Computed values

## cubic MgO (100) with a hexagonal Tc (10-10) overlayer
r2SCAN+rVV10 with HSE06 band edges results
remark: this method failed a lab check: a barrier's change between two metals on one substrate
n-type Schottky barrier height: 3.27 eV
p-type Schottky barrier height: 3.42 eV

## P63/mcm Y5Si3(10-10) on Fm-3m MgO(100)
r2SCAN+rVV10 with HSE06 band edges results
remark: this method failed a lab check: a barrier's change between two metals on one substrate
n-type Schottky barrier height: 2.41 eV
p-type Schottky barrier height: 4.29 eV

## a-Sc<sub>0.7</sub>Y<sub>0.3</sub>O<sub>0.91</sub>N<sub>0.39</sub> gate dielectric on 4H-SiC
r2SCAN with hybrid band edges results
remark: a learned potential made the glass; this method failed a lab check: barrier for electrons
CBO (Sc<sub>0.7</sub>Y<sub>0.3</sub>O<sub>0.91</sub>N<sub>0.39</sub> relative to 4H-SiC): 0.179 eV

## cubic SrO (100) with a cubic Ca (100) overlayer, fit 2
r2SCAN+rVV10 with HSE06 band edges results
remark: this method failed a lab check: a barrier's change between two metals on one substrate
n-type Schottky barrier height: 0.344 eV
p-type Schottky barrier height: 4.43 eV

## Fm-3m LaBi(100) on Fm-3m MgO(100)
r2SCAN+rVV10 with HSE06 band edges results
remark: this method failed a lab check: a barrier's change between two metals on one substrate
n-type Schottky barrier height: 3.36 eV
p-type Schottky barrier height: 3.33 eV

## cubic CaO (100) with a cubic V<sub>3</sub>Si (100) overlayer
r2SCAN+rVV10 with HSE06 band edges results
remark: this method failed a lab check: a barrier's change between two metals on one substrate
n-type Schottky barrier height: 1.60 eV
p-type Schottky barrier height: 3.71 eV

## film of Ir (111) on MgWO<sub>4</sub> (010)
r2SCAN+rVV10 with HSE06 band edges results
n-type Schottky barrier height: 1.21 eV

## cubic SrPo (100) with a cubic Co (100) overlayer
r2SCAN+rVV10 with HSE06 band edges results
remark: this method failed a lab check: a barrier's change between two metals on one substrate
n-type Schottky barrier height: 0.492 eV
p-type Schottky barrier height: 1.00 eV

## monolayer MoTe2 on ZrSiTe
r2SCAN+rVV10 with HSE06 band edges results
remark: this method failed a lab check: a barrier's change between two contacts, against spectra
n-type Schottky barrier height: 1.17 eV
p-type Schottky barrier height: 0.207 eV

## Yb deposited on SiGe (001)
r2SCAN with HSE06 band edges results
n-type Schottky barrier height: 0.265 eV
p-type Schottky barrier height: 0.769 eV

## TiAl(101) on ZrO2(110) (polar orthorhombic hafnia structure)
r2SCAN+rVV10 with HSE06 band edges results
n-type Schottky barrier height: 1.38 eV

## cubic KBr (100) with a cubic ScPd<sub>3</sub> (100) overlayer
r2SCAN+rVV10 with HSE06 band edges results
remark: this method failed a lab check: a barrier's change between two metals on one substrate
n-type Schottky barrier height: 2.11 eV
p-type Schottky barrier height: 3.41 eV

## tetragonal HfO<sub>2</sub> (100) with a cubic TiN (100) overlayer
r2SCAN+rVV10 with HSE06 band edges results
remark: this method failed a lab check: a barrier's change between two metals on one substrate
n-type Schottky barrier height: 1.90 eV
p-type Schottky barrier height: 4.40 eV
measured: TiN on HfO2: Schottky barrier for electrons 2.6 eV (polycrystalline ALD film); TiN on HfO2 (monoclinic): Schottky barrier for holes 3.7 eV (film, insulator valence band edge below metal Fermi level, photoelectron spectroscopy)

## I41/amd YSi2(001) on F-43m ZnSe(100)
r2SCAN+rVV10 with HSE06 band edges results
remark: this method failed a lab check: a barrier's change between two metals on one substrate
n-type Schottky barrier height: 1.06 eV
p-type Schottky barrier height: 1.28 eV

## cubic SrTiO<sub>3</sub> (110) with a tetragonal MnIr (112) overlayer
r2SCAN+rVV10 with HSE06 band edges results
remark: this method failed a lab check: a barrier's change between two metals on one substrate
n-type Schottky barrier height: 0.404 eV
p-type Schottky barrier height: 2.93 eV

## hexagonal MgTe (11-20) with an orthorhombic TiSi (001) overlayer
r2SCAN+rVV10 with HSE06 band edges results
remark: this method failed a lab check: a barrier's change between two metals on one substrate
n-type Schottky barrier height: 1.27 eV
p-type Schottky barrier height: 1.84 eV

## cubic ZnS (100) with an orthorhombic RuB<sub>2</sub> (110) overlayer
r2SCAN+rVV10 with HSE06 band edges results
remark: this method failed a lab check: a barrier's change between two metals on one substrate
n-type Schottky barrier height: 1.77 eV
p-type Schottky barrier height: 1.63 eV

## Cr deposited on Ge (110)
r2SCAN with HSE06 band edges results
n-type Schottky barrier height: 0.471 eV
p-type Schottky barrier height: 0.182 eV

## Pnma PtSi(100) on P63mc GaN(10-10)
r2SCAN+rVV10 with HSE06 band edges results
remark: this method failed a lab check: a barrier's change between two metals on one substrate
n-type Schottky barrier height: 1.30 eV
p-type Schottky barrier height: 1.90 eV
measured: PtSi on GaN: Schottky barrier for electrons 0.87 eV (n-type, polycrystalline silicide contact)

## P42/mnm RuO2(110) on Fm-3m CdF2(110), fit 2
r2SCAN+rVV10 with HSE06 band edges results
remark: this method failed a lab check: a barrier's change between two metals on one substrate
n-type Schottky barrier height: 0.468 eV
p-type Schottky barrier height: 4.76 eV

## P21/m ZrTe3(001) on Fd-3m Ge(100)
r2SCAN+rVV10 with HSE06 band edges results
remark: this method failed a lab check: a barrier's change between two metals on one substrate
n-type Schottky barrier height: 0.688 eV
p-type Schottky barrier height: -0.0169 eV

## P42/mnm IrO2(100) on P42/mnm ZnF2(100), fit 4
r2SCAN+rVV10 with HSE06 band edges results
remark: this method failed a lab check: a barrier's change between two metals on one substrate
n-type Schottky barrier height: 2.20 eV
p-type Schottky barrier height: 3.96 eV

## hexagonal AlN (11-20) with a tetragonal Hf<sub>2</sub>Si (101) overlayer, fit 2
r2SCAN+rVV10 with HSE06 band edges results
remark: this method failed a lab check: a barrier's change between two metals on one substrate
n-type Schottky barrier height: 2.39 eV
p-type Schottky barrier height: 3.25 eV

## Fm-3m Pt(111) on P42/mnm ZnF2(101)
r2SCAN+rVV10 with HSE06 band edges results
remark: this method failed a lab check: a barrier's change between two metals on one substrate
n-type Schottky barrier height: 2.52 eV
p-type Schottky barrier height: 3.63 eV

## a-Si<sub>0.7</sub>P<sub>0.3</sub>O<sub>2.15</sub> gate dielectric on GaN
r2SCAN with hybrid band edges results
remark: a learned potential made the glass; this method failed a lab check: barrier for electrons
CBO (Si<sub>0.7</sub>P<sub>0.3</sub>O<sub>2.15</sub> relative to GaN): 4.38 eV

## Pbcn Mo2C(101) on R-3 BaSnF6(11-20)
r2SCAN+rVV10 with HSE06 band edges results
remark: this method failed a lab check: a barrier's change between two metals on one substrate
n-type Schottky barrier height: 0.638 eV
p-type Schottky barrier height: 7.11 eV

## Ti deposited on InP (110)
r2SCAN with HSE06 band edges results
remark: this method failed a lab check: a barrier's change between two contacts on one III–V crystal; this method failed a lab check: a barrier's change between two nitrides or other such compounds on Si or Ge
n-type Schottky barrier height: 0.278 eV
p-type Schottky barrier height: 1.06 eV
measured: Ti on InP: Schottky barrier for electrons 0.48 eV (n-type; same value quoted for several metals, Schottky diodes), Schottky barrier for holes 0.74 eV (p-type)

## Al on Si(001)
r2SCAN with HSE06 band edges results
n-type Schottky barrier height: 0.567 eV
p-type Schottky barrier height: 0.552 eV
measured: Al on Si: Schottky barrier for electrons 0.69 eV ((111) face, (7x7) interface, laterally homogeneous, I/V), Schottky barrier for holes 0.58 eV (p-type, etched surface)

## P-3m1 Ag2F(10-10) on Fddd SrN6(001)
r2SCAN+rVV10 with HSE06 band edges results
remark: this method failed a lab check: a barrier's change between two metals on one substrate
n-type Schottky barrier height: 2.78 eV
p-type Schottky barrier height: 2.14 eV

## Pmmn Ag3Sn(001) on F-43m BeS(110)
r2SCAN+rVV10 with HSE06 band edges results
remark: this method failed a lab check: a barrier's change between two metals on one substrate
n-type Schottky barrier height: 1.88 eV
p-type Schottky barrier height: 2.20 eV

## cubic MgO (100) with a hexagonal MnSb (10-10) overlayer
r2SCAN+rVV10 with HSE06 band edges results
remark: this method failed a lab check: a barrier's change between two metals on one substrate
n-type Schottky barrier height: 4.64 eV
p-type Schottky barrier height: 2.05 eV

## cubic KZnF<sub>3</sub> (100) with a cubic TbMg (100) overlayer
r2SCAN+rVV10 with HSE06 band edges results
remark: this method failed a lab check: a barrier's change between two metals on one substrate; 4f levels left out
n-type Schottky barrier height: 1.13 eV
p-type Schottky barrier height: 5.25 eV